Computed values

According to rev-vdW-DF2, SiH2* → SiH* + H* on Mo(111) (remark: this method missed its lab check) has an activation energy (E_a) relative to the adsorbed reactant state of 0.11 eV.